| compound | case | functional | remark | result |
|---|---|---|---|---|
| Na2Si2O5 with an amorphous structure | reaction Na-O + H2O → Na-OH + H-O of one molecule with one Na-O bond, one representative site: d(Na–O) = 2.2 Å, attacked Na neighbors 6 O, leaving O neighbors 1 Si + 3 Na, ∠Na–O–X = 93°, 103°, 124° from this bond | PBE0-D3(BJ) on r2SCAN+rVV10 geometries | barely checked against measurements; a learned potential made the glass; other bonds change too; probably about 0.2 eV too low, to judge by coupled cluster on molecules; the search is unsure in glasses with a metal; the attacked bond doesn't fully break | transition-state energy (relative to the free gas and the empty glass) 0.36 eV |
| a-MoO3 surface (4.1 OH nm⁻²) representing the native oxide of molybdenum | reaction O-H* + MoO2Cl2 → O-MoO2Cl* + HCl at a full inhibitor layer of (dimethylamino)trimethylsilane (bound by SiMe3(NMe2) + H* → SiC3H9* + C2H7N; 2.7 per nm²), less one molecule per cell,, 1.46 nm² of surface per supercell | optB88-vdW//r2SCAN+rVV10 | not checked against measurements; from a constrained structure, not a true saddle; one patch of a glass that a learned potential made | transition-state energy (relative to the separated reactants) -0.28 eV; activation barrier (from the adsorbed state) 0.77 eV; shift of the transition-state energy by the inhibitor (inhibited less uninhibited surface, each at its best site) -0.27 eV |
| OH-terminated amorphous Al2O3 (7.2 OH nm⁻²) | reaction [C2H3O2]* + Ru(EtCp)2 → EtCp* + [C2H3O2]Ru(EtCp)* (Ru(EtCp)2 = bis(ethylcyclopentadienyl)ruthenium) at a full inhibitor layer of acetic acid (bound by AcOH + OH* → C2H3O2* + H2O; 5.4 per nm²), 1.11 nm² of surface per supercell | HSE06-D3(BJ)//r2SCAN+rVV10 | not checked against measurements; from a constrained structure, not a true saddle; one patch of a glass that a learned potential made; the reference layer relaxed to a lower form; the slab has a lower form | transition-state energy (relative to the separated reactants) 4.69 eV |
| bare W(110) | reaction [C4H9N]H* + HfCl4 → [C4H9N]HfCl3* + HCl at a full inhibitor layer of butylamine (bound by BuNH2 → C4H10N* + ½ H2; 6.1 per nm²), less one molecule per cell,, 1.48 nm² cell | rev-vdW-DF2//r2SCAN+rVV10 | not checked against measurements; from a constrained structure, not a true saddle; the top may be a constrained point on the way into the layer | transition-state energy (relative to the separated reactants) 1.83 eV |
| amorphous Si3N4 with 4.3 NH2 and 4.3 NH per nm² | reaction [C5H7O2]* + Hf(OiPr)4 → OiPr* + [C5H7O2]Hf(OiPr)3 (Hf(OiPr)4 = tetraisopropoxohafnium) at a full inhibitor layer of acetylacetone (enol) (bound by Hacac + NH2* → C5H7O2* + NH3; 3.4 per nm²), 1.16 nm² cell | r2SCAN+rVV10 | not checked against measurements; from a constrained structure, not a true saddle; its edge-sharing tetrahedra may be unusually reactive; one patch of a glass that a learned potential made; the slab has a lower form | transition-state energy (relative to the separated reactants) 4.15 eV |
| bare Cu(111) | reaction RuO4 → RuO3* + O* at a full inhibitor layer of diethyl sulfide (bound by Et2S → C4H9S* + ½ H2; 2.7 per nm²), less one molecule per cell,, 1.48 nm² cell | optB88-vdW//r2SCAN+rVV10 | not checked against measurements | transition-state energy (relative to the separated reactants) -2.29 eV; activation barrier (from the adsorbed state) 0.83 eV; shift of the transition-state energy by the inhibitor (inhibited less uninhibited surface, each at its best site) -0.39 eV; reaction energy (from the separated reactants to the adsorbed products) -2.57 eV |
| Si2N2O with an amorphous structure | reaction Si-O + HCl → Si-Cl + H-O of one molecule with one Si-O bond, one bond selected for low ETS, r = 1.63 Å, θ(Si–O–Si) = 122°, nearest neighbors of attacked Si: 3 O and 1 N, of leaving O: 2 Si | r2SCAN+rVV10 | barely checked against measurements; a learned potential made the glass; probably about 0.2 eV too low, to judge by coupled cluster on molecules; the attacked bond doesn't fully break | transition-state energy (relative to the free gas and the empty glass) 0.80 eV; activation barrier (from the molecule's lowest state beside the bond) 0.86 eV |
| methylated amorphous SiO2 (a model of SiOCH), with 2.8 Si-CH3 and 1.4 OH per nm² | reaction O-H* + Si2Cl6 → O-Si(SiCl3)Cl2* + HCl at a full inhibitor layer of (dimethylamino)trimethylsilane (bound by SiMe3(NMe2) + H* → SiC3H9* + C2H7N; 0.7 per nm²), 1.45 nm² cell | ωB97M-V//r2SCAN+rVV10 | not checked against measurements; one patch of a glass that a learned potential made; the slab may have a lower form | transition-state energy (relative to the separated reactants) 0.82 eV; activation barrier (from the adsorbed state) 1.40 eV; shift of the transition-state energy by the inhibitor (inhibited less uninhibited surface, each at its best site) 0.53 eV; reaction energy (from the separated reactants to the adsorbed products) -0.45 eV; reaction energy (from the separated reactants to the separated products) -0.13 eV |
| amorphous Ta2O5 with 4.7 OH per nm² | reaction [C6H5N]H* + Ru(EtCp)2 → [C6H5N]Ru(EtCp)* + EtCpH (Ru(EtCp)2 = bis(ethylcyclopentadienyl)ruthenium) at a full inhibitor layer of aniline (bound by aniline + OH* → C6H6N* + H2O; 3.9 per nm²), 1.27 nm² cell | ωB97M-V//r2SCAN+rVV10 | not checked against measurements; a higher saddle may lie on the way; a spectator ligand has slipped on or left its metal; an unconfirmed saddle; one patch of a glass that a learned potential made; the slab has a lower form | transition-state energy (relative to the separated reactants) 3.48 eV; activation barrier (from the adsorbed state) 4.35 eV |
| pristine Mo(110) | reaction Mo(NtBu)2(NMe2)2 → Mo(NtBu)(NMe2)2* + NtBu* (Mo(NtBu)2(NMe2)2 = bis(tert-butylimido)bis(dimethylamido)molybdenum) at a full inhibitor layer of butylphosphonic acid (bound by BuPO3H2 → PC4H10O3* + ½ H2; 5.9 per nm²), 1.54 nm² of surface per supercell | rev-vdW-DF2//r2SCAN+rVV10 | not checked against measurements; a structure isn't fully relaxed; a surface atom is drawn up, over an unknown barrier; from a constrained structure, not a true saddle; its electronic state is in doubt | transition-state energy (relative to the separated reactants) 7.28 eV; activation barrier (from the adsorbed state) 7.80 eV; shift of the transition-state energy by the inhibitor (inhibited less uninhibited surface, each at its best site) 11.48 eV |
| amorphous SiOₓ with x = 1.5 (modelled as Si44O66) | reaction Si-O + HF → Si-F + H-O of one molecule with one Si-O bond, lowest found in a search over such bonds | r2SCAN on r2SCAN+rVV10 geometries | barely checked against measurements; the glass is a bond-switching model; probably about 0.2 eV too low, to judge by coupled cluster on molecules | transition-state energy (relative to the free gas and the empty glass) 0.35 eV |
| Cu2O(100) with 5.6 bridging OH per nm² (a model of copper's native oxide) | reaction O-[C3H9Si]* + MoCl5 → O-MoCl4* + [C3H9Si]Cl at a full inhibitor layer of (dimethylamino)trimethylsilane (bound by SiMe3(NMe2) + H* → SiC3H9* + C2H7N; 2.8 per nm²), less one molecule per cell,, 1.43 nm² cell | r2SCAN+rVV10 | not checked against measurements; an unconfirmed saddle | transition-state energy (relative to the separated reactants) -0.09 eV; activation barrier (from the adsorbed state) 2.36 eV |
| OH-terminated amorphous HfO2 (6.7 OH nm⁻²) | reaction Hf(NEtMe)4 → HfC12H32N4(H)* (in which the surface's O-H bond parts, with what it took from the surface in brackets; Hf(NEtMe)4 = tetrakis(ethylmethylamido)hafnium) at a full inhibitor layer of (dimethylamino)trimethylsilane (bound by SiMe3(NMe2) + H* → SiC3H9* + C2H7N; 2.5 per nm²), 1.19 nm² of surface per supercell | r2SCAN+rVV10 | not checked against measurements; an unconfirmed saddle; one patch of a glass that a learned potential made | transition-state energy (relative to the separated reactants) -0.31 eV; activation barrier (from the adsorbed state) 0.66 eV; shift of the transition-state energy by the inhibitor (inhibited less uninhibited surface, each at its best site) 1.31 eV |
| clean TiN(100) surface | reaction [C4H9O3P]H* + Hf(NMe2)4 → [C4H9O3P]Hf(NMe2)3* + HNMe2 (Hf(NMe2)4 = tetrakis(dimethylamido)hafnium) at a full inhibitor layer of butylphosphonic acid (bound by BuPO3H2 → PC4H10O3* + ½ H2; 5.6 per nm²), 1.78 nm² of surface per supercell | r2SCAN+rVV10 | not checked against measurements; from a constrained structure, not a true saddle | transition-state energy (relative to the separated reactants) 5.96 eV |
| pristine Ru(0001) | reaction [C4H9S]* + Ru(chd)(CO)3 → [C4H9S]Ru(chd)(CO)2* + CO (Ru(chd)(CO)3 = tricarbonyl(1,3-cyclohexadiene)ruthenium) at a full inhibitor layer of butanethiol (bound by BuSH → C4H9S* + ½ H2; 5.7 per nm²), less one molecule per cell,, 1.57 nm² of surface per supercell | optB88-vdW//r2SCAN+rVV10 | not checked against measurements; the top may be a constrained point on the way into the layer | transition-state energy (relative to the separated reactants) 3.03 eV |
| clean NiSi(010) (Pnma setting, b the shortest axis) | reaction [C5H14NSi]* + HfCl4 → Cl* + [C5H14NSi]HfCl3* at a full inhibitor layer of (dimethylamino)trimethylsilane (bound by SiMe3(NMe2) → SiC5H14N* + ½ H2; 0.9 per nm²), 1.13 nm² of surface per supercell | r2SCAN+rVV10 | not checked against measurements; the slab has a lower form | transition-state energy (relative to the separated reactants) 0.79 eV; activation barrier (from the adsorbed state) 2.54 eV; reaction energy (from the separated reactants to the adsorbed products) 0.31 eV |
| pristine Pt(111) | reaction HfCl4 → HfCl3* + Cl* at a full inhibitor layer of acetylacetone (enol) (bound by Hacac → C5H7O2* + ½ H2; 2.4 per nm²), 1.67 nm² of surface per supercell | rev-vdW-DF2//r2SCAN+rVV10 | not checked against measurements | transition-state energy (relative to the separated reactants) -0.04 eV; activation barrier (from the adsorbed state) 0.78 eV; shift of the transition-state energy by the inhibitor (inhibited less uninhibited surface, each at its best site) 1.16 eV; reaction energy (from the separated reactants to the adsorbed products) -0.27 eV |
| hydroxylated monoclinic ZrO2(-111), with 4.5 bridging OH per nm² | reaction O-H* + Hf(NMe2)4 → O-Hf(NMe2)3* + HNMe2 (Hf(NMe2)4 = tetrakis(dimethylamido)hafnium) at a full inhibitor layer of aniline (bound by aniline + OH* → C6H6N* + H2O; 2.3 per nm²), less one molecule per cell,, 1.33 nm² cell | ωB97M-V//r2SCAN+rVV10 | not checked against measurements; other bonds change too | transition-state energy (relative to the separated reactants) -2.30 eV; shift of the transition-state energy by the inhibitor (inhibited less uninhibited surface, each at its best site) 0.33 eV; reaction energy (from the separated reactants to the adsorbed products) -2.44 eV; reaction energy (from the separated reactants to the separated products) -2.57 eV |
| amorphous WO3 with 4.1 OH per nm² (a model of tungsten's native oxide) | reaction [C4H12NSi]H* + Ru(EtCp)2 → [C4H12NSi]Ru(EtCp)* + EtCpH (Ru(EtCp)2 = bis(ethylcyclopentadienyl)ruthenium) at a full inhibitor layer of bis(dimethylamino)dimethylsilane (bound by SiMe2(NMe2)2 + 2 H* → SiC4H13N* + C2H7N; 2.0 per nm²), 1.46 nm² cell | r2SCAN+rVV10 | not checked against measurements; a structure isn't fully relaxed; from a constrained structure, not a true saddle; one patch of a glass that a learned potential made | transition-state energy (relative to the separated reactants) 4.05 eV; activation barrier (from the adsorbed state) 4.86 eV |
| OSG (SiCOH) with a Si-CH2-Si to Si-O-Si ratio of 1:3 (Si32C16O48H32 cell) | reaction Si-O + HCl → Si-Cl + H-O of one molecule with one Si-O bond, attack on Si bonded to 3 O and 1 C, cleaving one typical 1.63 Å bond to O that bridges 2 Si at 140° | r2SCAN on r2SCAN+rVV10 geometries | barely checked against measurements; the glass is a bond-switching model; probably about 0.2 eV too low, to judge by coupled cluster on molecules; the attacked bond doesn't fully break | transition-state energy (relative to the free gas and the empty glass) 1.70 eV; activation barrier (from the molecule's lowest state beside the bond) 1.81 eV |
| bare C54-phase TiSi2(001) | reaction HfCl4 → HfCl3* + Cl* at a full inhibitor layer of bis(dimethylamino)dimethylsilane (bound by SiMe2(NMe2)2 → SiC4H12N* + C2H6N*; 1.3 per nm²), 1.57 nm² of surface per supercell | optB88-vdW//r2SCAN+rVV10 | not checked against measurements; from a constrained structure, not a true saddle; other bonds change too; the slab has a lower form; the top may be a constrained point on the way into the layer | transition-state energy (relative to the separated reactants) -0.33 eV; shift of the transition-state energy by the inhibitor (inhibited less uninhibited surface, each at its best site) 2.88 eV |
| OSG network (SiCOH) of composition Si27C18O45H54 with 1.5 silicon atoms per CH3 group | reaction Si-CH3 + HF → Si-F + CH4 of one molecule with one Si-CH3 bond, one representative site, d(Si–C) = 1.83 Å, attacked Si bound to 3 O + 1 C, leaving C to 3 H + 1 Si, ∠Si–C–X = 108°, 111°, 113° | PBE0-D3(BJ) on r2SCAN+rVV10 geometries | barely checked against measurements; the glass is a bond-switching model; probably about 0.2 eV too low, to judge by coupled cluster on molecules | transition-state energy (relative to the free gas and the empty glass) 1.63 eV; activation barrier (from the molecule's lowest state beside the bond) 1.94 eV |
| silicon-rich hydrogenated amorphous silicon nitride (SiN:H) with 13% H (modelled as Si52N56H16) | reaction Si-Si + H2O → Si-OH + H-Si of one molecule with one Si-Si bond, mean over 3 typical bonds | rev-vdW-DF2 on r2SCAN+rVV10 geometries | barely checked against measurements; the glass is a bond-switching model; probably about 0.2 eV too low, to judge by coupled cluster on molecules; many such bonds gave no path; at some sites the attacked bond doesn't fully break | transition-state energy (relative to the free gas and the empty glass) 1.62 eV; activation barrier (from the molecule's lowest state beside the bond) 1.52 eV |
| H-covered GaN(0001)-2×2 with N adatoms | reaction CH3(g) + H* → CH4(g) (abstraction by a radical) at a surface N adatom, 1.05 nm² cell | rev-vdW-DF2//r2SCAN+rVV10 | r2SCAN+rVV10 missed its lab check on barriers; a higher saddle may lie on the way; the barrier may be largely the molecule's release from another site | transition-state energy (relative to the separated reactants) 0.18 eV; reverse barrier (from the adsorbed products) 0.23 eV |
| Al2SiO5 with an amorphous structure | reaction Si-O + H2O → Si-OH + H-O of one molecule with one Si-O bond, lowest of all such bonds tested | r2SCAN+rVV10 | barely checked against measurements; a learned potential made the glass; probably about 0.2 eV too low, to judge by coupled cluster on molecules; the search is unsure in glasses with a metal; the attacked bond doesn't fully break | transition-state energy (relative to the free gas and the empty glass) -0.44 eV |
| amorphous SiOCN containing 11 atomic percent hydrogen (modeled as Si40O40N18C10H14) | reaction Si-O + HF → Si-F + H-O of one molecule with one Si-O bond, for cleavage of one typical 1.66 Å bond between the Si under attack (bound to 2 O, 1 N, 1 C) and the departing O (bound to 2 Si, bond angle 120°) | r2SCAN on r2SCAN+rVV10 geometries | barely checked against measurements; the glass is a bond-switching model; probably about 0.2 eV too low, to judge by coupled cluster on molecules; the attacked bond doesn't fully break | transition-state energy (relative to the free gas and the empty glass) 1.37 eV; activation barrier (from the molecule's lowest state beside the bond) 1.75 eV |
| OH-terminated amorphous TiO2 (4.1 OH nm⁻²) | reaction [C4H11O3P]* + Ru(tmm)(CO)3 → [C4H11O3P]Ru(tmm)(CO)2* + CO (Ru(tmm)(CO)3 = tricarbonyl(trimethylenemethane)ruthenium) at a full inhibitor layer of butylphosphonic acid (bound by BuPO3H2 + OH* → PC4H10O3* + H2O; 3.4 per nm²), 1.46 nm² of surface per supercell | ωB97M-V//r2SCAN+rVV10 | not checked against measurements; an unconfirmed saddle; one patch of a glass that a learned potential made | transition-state energy (relative to the separated reactants) 0.85 eV; activation barrier (from the adsorbed state) 1.65 eV |